Simulation summary

crystal  space group  case  functional  remark  result
monoclinic zirconium dioxide  No. 14  O vacancy (V$_{\mathrm{O}}$), on the O site with 4 Zr neighbours at a mean 2.21 Å, net spin 0 μB at charge 0 and 1 μB at charge -1  DFT-HSE06  such energies were too low in their lab check  Franck-Condon photoionization energy for electron release from charge -1 0.99 eV
ordered Hf$_{0.5}$Zr$_{0.5}$O$_{2}$  No. 7  Cu-for-Hf substitution (Cu$_{\mathrm{Hf}}$), net spin 3 μB at charge +2 and 4 μB at charge +1, in a metastable form at charge +1  HISS  the same atoms are lower as another defect; one charge is never the lowest (negative U); the host also self-traps holes; such values missed their lab check  vertical photoionisation energy for hole release from charge state +2 2.53 eV